DFT results

## Ge3SSeTe (#8)
PET-OMAD-S (machine-learned potential) results
remark: without LO-TO splitting
highest-frequency Γ mode without LO–TO splitting: 224 1/cm

## Cd2HgCl6 (#12)
PBE+D3(BJ) results
remark: without LO-TO splitting
highest-frequency Γ mode without LO–TO splitting: 222 1/cm